Calculated properties

At the HSE03 level, Ag9Cu in P4/mmm, No. 123 shows a density of states within about 0.2 eV of the Fermi energy of 0.245 states/eV per atom. According to r²SCAN+SOC, a (010)-oriented TaW2Mo surface in Imm2, No. 44 (9.0 Å film) (remark: doubtful) has a density of states within about 0.2 eV of the Fermi energy of 0.595 states/eV per atom. At the PBEsol level, the (10-10) surface of Ti4Ru in R-3m (8.9 Å film) shows a density of states within about 0.2 eV of the Fermi energy of 1.274 states/eV per atom. According to vdW-DF3-opt1, a (110)-oriented NiCu2Al3 surface in P4/mmm, No. 123 (10.4 Å film) (remark: doubtful) has a density of states within about 0.2 eV of the Fermi energy of 0.289 states/eV per atom. At the PBEsol level, a (11-20)-oriented YGaGe surface in P3m1, No. 156 (6.2 Å film) shows a density of states within about 0.2 eV of the Fermi energy of 0.597 states/eV per atom. According to HSE06, a (001)-oriented PdNi4Cu4 surface in I4/mmm, No. 139 (5.3 Å film) has a density of states within about 0.2 eV of the Fermi energy of 0.228 states/eV per atom, a spin polarisation near the Fermi level of 0.29 % and a largest single-site spin moment (m_max) of 0.985 μ_B. At the r2SCAN level, Ta4WCr in P4/mmm, No. 123 shows a density of states within about 0.2 eV of the Fermi energy of 1.018 states/eV per atom. At the HSE03 level, the (100) surface of Ti5Te in Cmmm (6.0 Å film) shows a density of states within about 0.2 eV of the Fermi energy of 1.007 states/eV per atom. According to PBEsol, Cu2GeTe3 in Imm2, No. 44 has a density of states within about 0.2 eV of the Fermi energy of 0.180 states/eV per atom. According to HSE06, a (10-10)-oriented TiNi2 surface in P63/mmc, No. 194 (8.1 Å film) has a density of states within about 0.2 eV of the Fermi energy of 0.783 states/eV per atom. According to r2SCAN, a (111)-oriented Cr2Pt6B surface in Fm-3m, No. 225 (13.8 Å film) has a density of states within about 0.2 eV of the Fermi energy of 0.901 states/eV per atom, a spin polarisation near the Fermi level of 45.96 % and a largest single-site spin moment (m_max) of 3.755 μ_B. According to HSE06, a (10-10)-oriented Li2IrSi3 surface in P63/mmc, No. 194 (4.3 Å film) (remark: doubtful) has a density of states within about 0.2 eV of the Fermi energy of 0.222 states/eV per atom. According to PBEsol, NiAlNO in P4/nmm, No. 129 has a density of states within about 0.2 eV of the Fermi energy of 0.508 states/eV per atom, a Voigt–Reuss–Hill shear modulus of 57.39 GPa, a Young's modulus (Voigt–Reuss–Hill average) of 156.7 GPa, a single-crystal elastic constant C11 of 333.3 GPa, a single-crystal elastic constant C12 of 189.1 GPa and a single-crystal elastic constant C13 of 142.1 GPa. According to r2SCAN, a (010)-oriented FePd5 surface in Cmmm, No. 65 (5.7 Å film) has a density of states within about 0.2 eV of the Fermi energy of 0.744 states/eV per atom, a spin polarisation near the Fermi level of -35.07 % and a largest single-site spin moment (m_max) of 3.544 μ_B. At the HSE06 level, a (100)-oriented TaNiGe surface in Pnma, No. 62 (12.4 Å film) shows a density of states within about 0.2 eV of the Fermi energy of 0.588 states/eV per atom. According to HSE12s, a (100)-oriented SrZn2AlSi surface in I4mm, No. 107 (4.2 Å film) has a density of states within about 0.2 eV of the Fermi energy of 0.409 states/eV per atom. According to r2SCAN, the (010) surface of Hf3Rh2CuGaAl2 in Amm2 (12.4 Å film) has a density of states within about 0.2 eV of the Fermi energy of 0.527 states/eV per atom. At the r2SCAN level, MgSc3Au2 in P4/mmm, No. 123 shows a density of states within about 0.2 eV of the Fermi energy of 0.756 states/eV per atom. At the LDA level, CaPd2Sn in Pmmn, No. 59 shows a density of states within about 0.2 eV of the Fermi energy of 0.438 states/eV per atom. According to v2-sregTM, the (110) surface of MgAg2TeSe4 in Imma (8.3 Å film) has a density of states within about 0.2 eV of the Fermi energy of 0.274 states/eV per atom. At the SG4 level, a (101)-oriented Ca5Zn4Ga surface in P4/mmm, No. 123 (3.5 Å film) (remark: doubtful) shows a density of states within about 0.2 eV of the Fermi energy of 1.035 states/eV per atom. At the HISS level, Pt2PdIn4 in R-3m, No. 166 shows a density of states within about 0.2 eV of the Fermi energy of 0.369 states/eV per atom. At the r2SCAN level, a (100)-oriented Nb2Cu surface in P4/nmm, No. 129 (8.1 Å film) shows a density of states within about 0.2 eV of the Fermi energy of 0.734 states/eV per atom. According to PBEsol, a (0001)-oriented VMo6 surface in R-3m, No. 166 (12.6 Å film) has a density of states within about 0.2 eV of the Fermi energy of 0.854 states/eV per atom.